First-principles data

At the r2SCAN, intrinsic part, bands filled at 300 K level, Ni2Bi3 in R-3c shows an unconventional spin Hall conductivity (r²SCAN, spin polarisation along the spin flow) of 172 ħ/e S/cm and a σSH (r2SCAN) of 518 ħ/e S/cm. According to r2SCAN, intrinsic part, bands filled at 300 K, Zr5CdPb3 in P63/mcm has an unconventional spin Hall conductivity (r²SCAN, spin polarisation along the spin flow) of 218 ħ/e S/cm and a σSH (r2SCAN) of -199 ħ/e S/cm. At the r2SCAN, intrinsic part, bands filled at 300 K level, Pd2GaTe in P2_1/c shows an unconventional spin Hall conductivity (r²SCAN, spin polarisation along the spin flow) of 130 ħ/e S/cm and a σSH (r2SCAN) of 44 ħ/e S/cm. According to r2SCAN, intrinsic part, bands filled at 300 K, ScHf3N in Pmn2_1 has an unconventional spin Hall conductivity (r²SCAN, spin polarisation along the spin flow) of 120 ħ/e S/cm and a σSH (r2SCAN) of -9 ħ/e S/cm.